First-principles data

r²SCAN run on TlSb [P6_3mc, #186] finished: magnetic moment = 0.00 μB per atom
r²SCAN run on Sc6Mg3O [R-3m, #166] (remark: the magnetic order is undecided) finished: magnetic moment = 0.44 μB per atom